DFT results

* ZnInGaO4 (R3m), Pt-for-Ga substitution, ordered structure, neutral charge state with 1 unpaired electron, defect concentration 1×10²⁰ cm⁻³: r2SCAN + T-matrix and Boltzmann transport (remark: this method missed its lab check; leaves out scattering by the defect's spin or reorientation; the real, disordered material conducts heat much less well) in-plane (⊥ c) lattice thermal conductivity at room temperature 17.2 W/(m K), κL ∥ c at room temperature 12.7 W/(m K)
* zinc-blende GaAs (F-43m), O on As's site next to S on As's site, charge +1, spin 1/2, about Cs symmetry, nucleus: As with 4 Ga at 2.44 to 2.48 Å, 2.48 Å from the atom with the most spin, mean of 2 alike: DD-PBE0 on HSE06 geometries (remark: this charge is never the stable one) quadrupole coupling constant e²qQ/h of ⁷⁵As 30.5 MHz, net unpaired spin inside the atomic Voronoi polyhedron 0.084 electrons
* single Mo atom adsorbed on the Co(0001) surface at 1/4 ML I coverage: r2SCAN+rVV10 (remark: this method missed its lab check on metal adatoms; the adatom is metastable, as it's lower once it enters or rearranges the surface; functionals disagree on its spin; the added element's arrangement is assumed) adsorption energy referenced to the isolated gas-phase atom (negative if bound) -3.718 eV
* m-ZrO2, defect pair of a Sc-for-Zr substitution and a Cl-for-O substitution, most stable geometry for each charge state: HSE06 (remark: not checked against measurements) (0/-1) CTL above the VBM 5.02 eV, rate of change with pressure of ET − EV for the (0/-1) level 8 meV/GPa, linear pressure coefficient of E_CBM − ε(0/-1) -11 meV/GPa